Simulation summary

With r2SCAN+rVV10, we obtain for the etch step (*Ge)2(*GeCl)GeCl + F(g) → (*Ge)2GeClF + *GeCl• (F• breaking the Ge-Ge dimer bond) on Ge(100) 2×1 with both atoms of every dimer bearing one Cl (1.28 nm² surface cell) a zero-point energy correction to the reaction energy, from separated reactants to product of 0.05 eV.